First-principles data

[r²SCAN] monoclinic HfO2 [P21/c], F on O's site next to In on Hf's site, charge -2, on the O site with 3 Hf at 2.04 to 2.14 Å: Bader charge of Hf (one atom 4.4 Å from the defect's centre) = 2.63 e